Computed values

- hexagonal Ga2Ir [No. 189], (10-10) surface plane, slab thickness = 18.4 Å: DFT-HSE06 calculated band gap 0.00 eV
- Ag2HgGeSe2Te2 [Fmm2], (110) surface, 6.1 Å film: DFT (LDA) (remark: doubtful: the cells may differ in a second way, such as a distortion that only some of them made, so their differences needn't come from the stated change) calculated band gap 0.91 eV
- orthorhombic AuPt2Ni2Sc [No. 44]: DFT-HSE06 calculated band gap 0.00 eV
- V3PtN [C2/m]: DFT-HSE06 calculated band gap 0.00 eV
- HgCd3S4 [Amm2]: r2SCANh calculated band gap 1.60 eV
- orthorhombic GaY3Se2 [No. 71], (010) surface plane, slab thickness = 8.6 Å: DFT-PBEsol calculated band gap 0.00 eV
- orthorhombic NiWSi [No. 62], (001) surface plane, slab thickness = 10.4 Å: DFT-HSE06 calculated band gap 0.00 eV
- tetragonal Ni3PtCo [No. 107], (110) surface plane, slab thickness = 3.6 Å: DFT-HSE06 calculated band gap 0.00 eV
- Pb4SnSSe4 [C2/m]: r2SCAN+SOC (remark: doubtful: the gap is so narrow that the bands may be crossed or inverted) calculated band gap 0.02 eV
- tetragonal Ag2Ta5Hf [No. 115]: DFT-HSE06 calculated band gap 0.00 eV
- hexagonal PdSrP [No. 187], (11-20) surface plane, slab thickness = 6.1 Å: DFT-HSE06 calculated band gap 0.00 eV
- monoclinic InCdLiSe3 [No. 8]: DFT-HSE06 calculated band gap 2.01 eV
- IrAl3 [P63/mmc], (0001) surface, 7.7 Å film: DFT-HSE06 calculated band gap 0.00 eV
- TaNb2W3 [P4/mmm], (110) surface, 4.5 Å film: r2SCAN+SOC calculated band gap 0.00 eV
- Ag4CuZn5 [P4/mmm], (110) surface, 6.3 Å film: DFT-HSE06 calculated band gap 0.00 eV
- Ba3RuPd4Au4 [P2]: HISS+SOC calculated band gap 0.00 eV